Computed values

Q: What does r2SCAN+rVV10 with independent particles and G0W0's gap, at long wavelengths give for MgTeCl6 (R-3, No. 148)?
A: The independent-particle birefringence Δn in the long-wavelength limit is 0.045 and the static refractive index in the independent-particle approximation is 1.86.

Q: What does r2SCAN+rVV10 with independent particles and HSE06's gap, at long wavelengths give for Cs3OBr (P6_3/mmc, No. 194)?
A: The independent-particle birefringence Δn in the long-wavelength limit is 0.016 and the static refractive index in the independent-particle approximation is 1.80.